{"formula": "L10 NiCu", "xc": "DFT-LDA", "remark": "doubtful", "N(E) within ~0.2 eV of EF [states/eV per atom]": 1.223}
{"formula": "ordered Ga1.5Al0.5O3", "sg": "#8", "case": "N_O (site 3 of 6), x_N = 4.17%", "xc": "DFT (PBEsol)", "total spin moment per cell [μB]": 1, "largest atomic spin magnetic moment [μB]": 0.441}
{"formula": "hcp lithium", "sg": "#194", "case": "Mg_Li, on 1 of 48 sublattice sites", "xc": "DFT-LDA", "substitution energy [eV]": -0.2}
{"formula": "t-hafnium oxide", "case": "(100) slab, film thickness 12.4 Å", "xc": "DFT (PBEsol)", "computed band-gap energy [eV]": 3.6, "measured": "bulk HfO2 (phase not stated): band gap 5.68 eV"}
{"formula": "corundum-type indium oxide", "sg": "#167", "case": "(0001) slab, film thickness 14.5 Å", "xc": "DFT (PBEsol)", "ionization potential (IP) [eV]": 6.4, "measured": "In2O3 (Ia-3): ionisation energy 8.15 eV"}
{"formula": "Cs2NF", "case": "(100) film, film thickness ~7 Å, plane indexed on the ordered lattice, K replacing the outermost Cs atoms", "xc": "DFT (PBEsol)", "avg. NN distance rNN [angstrom]": 2.297, "separation of the outermost nuclei along the surface normal [angstrom]": 5.220, "distance from a substituted site to the nearest host atom in the film [angstrom]": 2.545}
{"formula": "germanium (Ge)", "sg": "#96", "case": "(001) slab, H-terminated 5.3 Å slab", "xc": "HSE06 hybrid DFT", "ionization potential (IP) [eV]": 5.6}
{"formula": "MgCdS2", "sg": "R-3m", "case": "In substituting for Cd, 1 in 7", "xc": "DFT (PBEsol)", "substitution energy [eV]": 0.4}